Simulation summary

Calculations on a slab cut parallel to the (100) plane of TlHF$_{2}$ (film thickness ~9 Å, plane indexed on the ordered lattice) with r2SCAN meta-GGA yield a calculated minimum direct energy gap of 4.048 eV.